- SrMnGe (P4/nmm), temp. 300 K: r2SCAN+rVV10 cubic force at classical thermal amplitudes (% of harmonic) 18, four-phonon percentage of the total scattering rate of heat-carrying phonons 8, 100 × κ_C/(κ_P + κ_C) 1